formula	space group	case	method	remark	result
cubic ZrC	Fm-3m	rhodium replacing carbon (Rh_C), chemical potentials bounded by the elemental phases or spontaneous vacancy formation, competing compounds not considered	r2SCAN	not checked against measurements	solution energy of Rh under Zr-rich conditions, relative to bulk Rh 3.17 eV; solution energy of Rh under C-rich conditions, relative to bulk Rh 4.32 eV
TiSi	Pnma	Cu on Ti's site	r2SCAN	-	QTAIM atomic charge q(Cu) 0.08 e; Cu site moment, m(Cu) 0 μ_B; Ω_rel -0.7 Å3; d_min(Cu-Si) 2.41 Å; d_min(Cu-Ti) 3.06 Å
product-side complex on the gas-phase silylation pathway from HfF4 + SiHCl3 to Hf(SiCl3)F3 + HF	-	singlet state	ωB97X-D3(BJ)	-	H-F internuclear distance for the bond formed in going from reactants to products 0.98 Å; H-F MBO (bond formed on reaction) 0.78
diamond-cubic Ge	-	phosphorus–vacancy pair (V_Ge–P_Ge), total spin moment of 1 μB in the 0 charge state and 0 μB in the -1 charge state	HISS	the spin is unsure	generalised configuration coordinate offset ΔQ between the 0 and -1 charge states 3.52 amu^½ Å; largest single-atom relaxation between charge states 0 and -1 0.32 Å
Si_Ga-doped α-Ga2O3 (R-3c) at 6.25% Ga-site occupancy (2.6×10^21 cm^-3)	-	periodic dopants in charge state q = 0, undoped lattice parameters from r2SCAN, w/o SOC	r2SCAN	not checked against measurements	doping-induced valence band edge shift (aligned at the host cores) -0.024 eV; spectral weight retained by the valence band edge 91 %; Si share of the VB edge 0.1 %; E_C(doped) − E_C(undoped) with the host cores aligned -0.147 eV; retained spectral weight at the conduction band minimum (CBM) 99 %; CBM weight on Si 2.1 %
reaction Co(iPr-amd)2(g) + 4 SiH3Cl(g) → CoSi2(s) + 2 CH3CH(CH3)NCCH2(g) + 2 SiCl2(g) + 2 CH3CN(g) + C2H4(g) + 9 H2(g)	-	iPr-amd: N,N'-diisopropylacetamidinate	rev-vdW-DF2	this method missed its lab check, putting depositions too far uphill	ΔE_el for the reaction 7.05 eV; Gibbs free energy of reaction at 200 °C and 1 bar partial pressure of each gas -1.74 eV; Gibbs free energy of reaction at 300 °C and 1 bar partial pressure of each gas -3.29 eV; Gibbs free energy of reaction at 400 °C and 1 bar partial pressure of each gas -4.85 eV
4H-SiC	P63mc	silver replacing silicon (Ag_Si), 4H polytype, charge 0, spin 3/2, on the hexagonal site of Si, about C3v symmetry, nucleus: C with 3 Si at 1.85 Å and 1 Ag at 2.15 Å, 2.15 Å from the atom with the most spin, mean of 4 alike	PBEsol on HSE06 geometries	-	isotropic ¹³C hyperfine coupling constant 9.89 MHz; axial component b of the carbon-13 hyperfine tensor (A∥ = a + 2b) 10.4 MHz; ∫(ρ↑ − ρ↓) dV over the atom's Voronoi cell 0.379 electrons
amorphous In-Ga-Zn oxide (In:Ga:Zn = 3:1:1)	-	O atom (bonded to 3 In and 1 Zn; 3.06 Å from the defect) at an O vacancy holding two H (charge +2; as one H on metal and a hydroxyl; the missing O was bonded to 3 In and 1 Zn; nearest metals In at 2.1 Å, In at 2.2 Å, Zn at 2.7 Å, In at 2.7 Å and Zn at 2.9 Å)	r2SCAN	not checked against measurements; a learned potential made the glass; without the cell's charged background, about 0.2 eV higher per unit of positive charge; with the core hole its sign may differ	initial-state O 1s core-level binding energy shift relative to the O average in the defect-free film 0.10 eV; O 1s BE shift (initial state only, same atom, defective minus pristine) -0.06 eV
interstitial H near the interface of HfO2 on Si(001)	-	0.2 Å into the Si from interface 1, the upper (001) face of Si against HfO2, bonded to 1 O at charge +1, bonded to 2 Hf at charge -1	HSE06	one site in one model; its rebonding leaves an atom further out short of a bond; this method missed its lab check	isotropic hyperfine coupling constant A_iso of the 29Si nucleus with the most spin density, charge state 0 -202.1 MHz
isolated V adatom on single-layer MoSe2	-	-	PBEsol	the same calculation in r2SCAN+rVV10 missed its lab check on barriers; a closer site of lower spin may have been missed	adatom migration barrier for hopping in the most favorable direction 0.719 eV
hexagonal V2AlC	P63/mmc	chlorine interstitial migration	r2SCAN+rVV10 on rescaled r2SCAN geometries	not checked against measurements	diffusion barrier in the (001) plane without zero-point correction 1.89 eV; diffusion barrier in the (001) plane with r2SCAN zero-point correction 1.87 eV
amorphous In-Ga-Zn oxide (In:Ga:Zn = 2:1:3)	-	O atom (bonded to 1 In and 3 Zn; 3.04 Å from the defect) at interstitial H (charge +1; as a hydroxyl; nearest metals In at 2.7 Å, In at 2.8 Å, Zn at 2.8 Å, Zn at 2.8 Å and Ga at 3.1 Å)	r2SCAN	such values missed their lab check; a learned potential made the glass; includes a lasting rearrangement of the glass	¹⁷O QCC (C_Q) 3.24 MHz; quadrupole asymmetry parameter η 0.77
reaction H2* → 2 H* on Ru/Si-terminated CsCl-type RuSi(110) precovered with 8.2 Cl per nm²	-	slab cell with a surface area of 0.97 nm²	RPBE//rev-vdW-DF2	not checked against measurements; the layer rearranges into a higher form than its reference, and a lower one may exist; the surface itself rearranges; the layer rearranges into a lower form than its reference; the layer has a lower arrangement that the search missed; the search may have missed a lower arrangement of the layer	ΔE_rxn (species adsorbed separately) 0.42 eV
sapphire (Al2O3)	-	tungsten replacing aluminum (W_Al), total spin moment of 2 μB in the +1 charge state and 3 μB in the 0 charge state	HSE06	a lower state was found; such values missed their lab check	E(q = +1, R_eq of q = 0) − E(q = +1, R_eq of q = +1) 1.10 eV; S_HR in charge state +1, from the geometry of charge state 0 12; accepting-mode phonon energy ħΩ for charge state +1, along the +1/0 configuration coordinate 84 meV; E(q = 0, R_eq of q = +1) − E(q = 0, R_eq of q = 0) 1.11 eV; S_HR in charge state 0, from the geometry of charge state +1 12; accepting-mode phonon energy ħΩ for charge state 0, along the +1/0 configuration coordinate 83 meV
orthorhombic Sb2S3	-	niobium replacing antimony (Nb_Sb), at the 4c position, 5 × S at ⟨d⟩ = 2.70 Å	DD-RSH-CAM	-	emission linewidth at room temperature for hole capture by the +1 charge state 0.34 eV
AlN:As (wurtzite, 8.33% of anion sites substituted)	-	unstressed, Al48N44As4 simulation cell, polarization switching of 48 f.u. along the lowest unconstrained path identified	LDA	not checked against measurements	switching barrier E_b 85.4 meV per formula unit